DFT results

| Formula | Case | Theory | Remark | Log10 of the rate per bond in s⁻¹ (in equilibrium with the gas at 1 bar, 400 °C) | Log10 of the rate per bond in s⁻¹ (in equilibrium with the gas at 1 bar, 900 °C) |
|---|---|---|---|---|---|
| amorphous Si28B6P4O75 (BPSG, 3 B : 2 P : 14 Si) | reaction Si-O + NH3 → Si-NH2 + H-O of one molecule with one Si-O bond, scissile bond 1.66 Å, one site picked for a low-lying TS, Si reaction center bound to 4 O, departing O bound to 1 P and 1 Si at 123° from the scissile bond | transition-state theory on r2SCAN+rVV10 | not checked against measurements; the glass is a bond-switching model; other bonds change too; includes a lasting rearrangement of the glass; no tunnelling or back reaction | 3.4 | 4.4 |
| amorphous phase of MgAl2O4 | reaction Mg-O + H2O → Mg-OH + H-O of one molecule with one Mg-O bond, at a representative 2.08 Å Mg–O bond, with the attacked Mg coordinated by 5 O, and the leaving O by 1 Al and 3 Mg at 89°, 109° and 128° to that bond | transition-state theory on r2SCAN+rVV10 | not checked against measurements; a learned potential made the glass; other bonds change too; the search is unsure in glasses with a metal; no tunnelling or back reaction | -4.6 | -0.8 |